Calculated properties

compound, system, method, remark, ΔSBH for electrons (positive = increase in effective work function) [eV]
V_N in a TiN(001)/a-Al₂O₃/TiN(001) stack, "interface 1, first electrode layer from the oxide, 1 aluminum and 5 titanium neighbours, N = 8.6×10¹³ cm⁻²", DFT (PBEsol), one site in one model; only its sign was checked against measurements, -0.03